First-principles data

rVV10 run on monoclinic AsSc₃SeTe₅ (No. 8) (remark: doubtful: it includes the strain energy of another functional's geometry) finished: energy of formation = -0.74 eV per atom
rev-vdW-DF2 run on monoclinic NiP₂SiSe₆ (No. 5) finished: energy of formation = -0.05 eV per atom
DFT-PBE run on orthorhombic AgNiF₄ (No. 65) finished: energy of formation = -1.43 eV per atom
DFT-PBE run on HfTaC2 (P4/mmm) finished: energy of formation = -0.84 eV per atom
DFT (LDA) run on monoclinic Ta₃WO₈ (No. 10) finished: energy of formation = -2.86 eV per atom
vdW-DF run on tetragonal Hf₂ZrTi₂N₅ (No. 139) (remark: doubtful: it includes the strain energy of another functional's geometry) finished: energy of formation = -1.90 eV per atom
rSCAN run on rhombohedral Si₂CGe (No. 160) (remark: doubtful: it includes the strain energy of another functional's geometry) finished: energy of formation = 0.35 eV per atom
DFT (LDA) run on Ni3TlTe3 (P63/m) finished: energy of formation = -0.11 eV per atom